DFT results

GaAs (gallium(III) arsenide), beryllium–hydrogen defect pair (Be_Ga–H_i), charge 0, atom: Be with 3 As at 2.22 to 2.23 Å, part of the defect by r2SCAN ΔSCF (remark: such values missed their lab check, which had only other elements; one k-point can split like atoms by about 0.3 eV; functionals differ on Be's initial-state shifts) => initial-state term of ΔE_B(Be 1s) (reference: Be on the Ga site, defect charge -1) 0.49 eV, final-state contribution to the Be 1s core-level shift relative to Be on the Ga site in charge state -1 0.17 eV